| Compound | Symmetry | Method | Result |
|---|---|---|---|
| Ba2La3Cu2CmO10 | Amm2 | r²SCAN | effective electron mass in the c direction 6.3 mₑ; electron effective mass along a 7.3 mₑ |
| Zr2Se3S3 | Pm | r²SCAN+rVV10 | electron effective mass along b 0.42 mₑ; conduction-band effective mass at 4° from the a axis 0.77 mₑ; electron effective mass in a direction tilted 4 degrees from the perpendicular to the ab plane 3.0 mₑ |
| MnPt3Se8 | R-3m | r²SCAN+rVV10 | m_e* in the ab plane 0.55 mₑ; effective electron mass in the c direction 0.51 mₑ |
| Na3Bi2USe6 | C2/m | r²SCAN+rVV10 | electron effective mass in a direction tilted 2 degrees from the perpendicular to the ab plane 10 mₑ; effective electron mass m*_e (⊥ to that direction) 0.44 mₑ |
| SrCd2ZnF8 | P-1 | r²SCAN | effective electron mass at 11° to the [111] direction 0.50 mₑ; effective electron mass m*_e (⊥ to that direction) 0.48 mₑ |
| AgCuIn2Te2Se2 | C2 | r²SCAN+rVV10 | m_n* at 16° to the bc-plane normal 0.049 mₑ; electron effective mass along b 0.054 mₑ; m_e* at 16° from c 0.056 mₑ |
| LiCuF4 (lithium copper fluoride) | P21/c | r²SCAN | electron effective mass in a direction tilted 6 degrees from the perpendicular to the ab plane 2.9 mₑ; electron effective mass along b 7.7 mₑ; conduction-band effective mass at 6° from the a axis 11 mₑ |
| Th2NBr3 | C2/m | r²SCAN+rVV10 | electron effective mass in a direction tilted 23 degrees from the perpendicular to the ab plane 1.7 mₑ; electron effective mass along b 3.3 mₑ; electron effective mass along [10−1] 10 mₑ |